DFT results

tetragonal Ga$_2$Te$_3$ [I4$_1$md] by PET-OMat-S (machine-learned potential) => formation energy -0.32 eV/atom; vs observed: Ga2Te3 (α, F-43m): formation enthalpy = -239 kJ/mol, or -0.495 eV/atom